Computed values

ZnGa4 (space group P-421c) by r2SCAN meta-GGA => ε2^inter(0.5 eV) 223, ε2^inter(0.75 eV) 150, ε2^inter(1 eV) 98, ε2^inter(1.25 eV) 55, ε2^inter(1.5 eV) 39, ε2^inter(2 eV) 24
PaHTe (space group P-6m2) by HSE06 hybrid DFT => calculated bandgap energy 0.00 eV
La3AuAl3Ge2 (space group P-62m) by r2SCAN meta-GGA => resistivity–mean free path product along the worst axis 37.5 ×10⁻¹⁶ Ω m²
Ca3Zn2P4 (space group C2/m) by r2SCAN meta-GGA => number of 3d electrons per zinc atom in filled states 10, centre of gravity of the occupied Zn 3d states with respect to the Fermi energy -7.69 eV, number of 3p electrons per phosphorus atom in filled states 4.6, centre of gravity of the occupied P 3p states with respect to the Fermi energy -3.01 eV
Na2Pd(SO4)2 (space group P-1) by r2SCAN meta-GGA => S–O nearest-neighbor distance 1.46 Å, Pd–O nearest-neighbor distance 2.02 Å, Na–O nearest-neighbor distance 2.35 Å
SrYb(CN2)Br2 (space group Cm) by r²SCAN shifted to the HSE06 gap => direct optical absorption onset E_onset at 1 μm⁻¹ 3.27 eV, calculated absorption onset energy minus bandgap 0.36 eV, direct optical absorption onset E_onset at 10 μm⁻¹ 3.42 eV, absorption coefficient at 589 nm from direct transitions 0.00 per μm, ideal PCE at 0.5 μm absorber thickness (direct transitions only) 2.6 %
RbRuCl6 (space group R-3m) by r²SCAN+rVV10 => electron effective mass for density of states calculations 13 mₑ, CB effective density of states at 300 K 1.2e+21 per cm³, E(next same-spin CB) − E(lowest CB) 0.04 eV, hole effective mass 1.8 mₑ, DOS effective mass m*_DOS (holes) 1.9 mₑ, effective density of states in the valence band at 300 K 6.5e+19 per cm³
Ba2ZnAl5 (space group Cmcm) by r2SCAN meta-GGA => enthalpy of formation -0.20 eV per atom
Tl2Fe(SeO3)2 (space group C2/m) by r²SCAN+U+rVV10 shifted to the HSE06 gap => n(0) 2.23, electronic contribution to the dielectric constant 4.95, index of refraction at 589 nm 2.34, Δn(λ → ∞) 0.156, birefringence Δn at 589 nm 0.190, direct optical absorption onset E_onset at 1 μm⁻¹ 2.89 eV
ZnGaAlO4 (space group Imma) by r2SCAN meta-GGA => avg. Bader vol. (Zn) 10.4 Å³, avg. Bader vol. (Ga) 6.9 Å³, avg. Bader vol. (Al) 3.2 Å³, avg. Bader vol. (O) 12.1 Å³
CsLiTlBr3 (space group P21/m) by r²SCAN+rVV10 => electric field gradient Vzz at Cs -3.96 ×10²¹ V/m², η of the EFG at Cs 0.13, modulus of the cesium nuclear quadrupole coupling e²Qq/h 0.329 MHz, highest NQR transition frequency for Cs 0.070 MHz, electric field gradient Vzz at Li 0.058 ×10²¹ V/m², η of the EFG at Li 0.96
AuSc4SeS2 (space group P2/m) by r2SCAN meta-GGA => enthalpy of formation -1.67 eV per atom
Sc2HfTiN4 (space group P2/m) by r2SCAN meta-GGA (remark: metallic, and in good metals electrons carry most of the heat) => bulk modulus divided by modulus of rigidity 1.31, vl 8.38 km s⁻¹, transverse sound velocity 5.15 km s⁻¹, average elastic wave velocity vm 5.68 km s⁻¹, Debye temperature (ΘD) 763 K, minimum lattice thermal conductivity 2.1 W m-1 K-1
CaGa3(BO3)4 (space group R32) by HSE06 hybrid DFT => calculated bandgap energy 0.00 eV
YHfNi2Al4 (space group Amm2) by r2SCAN meta-GGA => modulus of rigidity (G) 79.4 GPa, Young's modulus of elasticity 196 GPa, lateral contraction ratio ν 0.23, mass per unit volume 6.26 g/cm^3, inverse volume compressibility 121 GPa, universal anisotropic index 0.49
Ru2Rh3Pt3 (space group Immm) by r2SCAN meta-GGA => ε2^inter(0.5 eV) 275, ε2^inter(0.75 eV) 162, ε2^inter(1 eV) 79, ε2^inter(1.25 eV) 54, ε2^inter(1.5 eV) 41, ε2^inter(2 eV) 30
NH4La(C2O4)(SO4)·H2O (space group P21/c) by r²SCAN+rVV10 => hole effective mass mh* at 11° from [100] 12 mₑ, mh* (∥ b) 20 mₑ, effective mass of holes at 11° to the ab-plane normal 39 mₑ
Mg5InSn6 (space group Immm) by r2SCAN meta-GGA => avg. Bader vol. (Mg) 8.0 Å³, avg. Bader vol. (In) 27.3 Å³, avg. Bader vol. (Sn) 36.8 Å³
Tl2ZnSiTe4 (space group I-42m) by r²SCAN+SOC => SOC-induced valence-band spin splitting 0.00 meV, conduction-electron spin splitting 10 meV, SOC-induced spin-splitting parameter α (conduction band) 0.31 eV Å
Rb2KPdF6 (space group I4/m) by r2SCAN meta-GGA => magnetization M 0.00 μB/atom
Ca2PdIn3 (space group P63/mmc) by r2SCAN meta-GGA => avg. Bader vol. (Ca) 15.4 Å³, avg. Bader vol. (Pd) 27.0 Å³, avg. Bader vol. (In) 28.4 Å³
elemental silicon (Si) (space group Ia-3) by r2SCAN meta-GGA => absorption cross section per unit volume of a small sphere in water from 400 to 700 nm 2.5 μm²/μm³, absorption cross section per unit volume of a small sphere in water from 700 to 1350 nm 0.59 μm²/μm³
LiLa2Ni4Si3 (space group P-4m2) by r2SCAN meta-GGA => absorption cross section per unit volume of a small sphere in water from 400 to 700 nm 20 μm²/μm³, absorption cross section per unit volume of a small sphere in water from 700 to 1350 nm 7.0 μm²/μm³
Zr2V3W (space group R-3m) by r2SCAN meta-GGA => absorption cross section per unit volume of a small sphere in water from 400 to 700 nm 10 μm²/μm³, absorption cross section per unit volume of a small sphere in water from 700 to 1350 nm 3.9 μm²/μm³